Calculated properties

Compound  Functional  Remark  Formation energy E$_{f}$ with respect to solid titanium and gaseous CH$_{4}$, NH$_{3}$, HCl and H$_{2}$ [eV]
Ti(N(CH3)2)Cl2 adsorbed on Si-terminated C54-TiSi2(111)  rev-vdW-DF2  this method missed its lab check  -2.69